First-principles data

With rev-vdW-DF2, we obtain for H2* on Al/Sc-terminated Al3Sc(111) precovered with 4.3 N(CH3)2/nm² (1.16 nm² of surface per periodic cell) a shortest bond from adsorbate H to surface Sc of 2.15 Å and a H-H bond length within the adsorbate of 0.80 Å.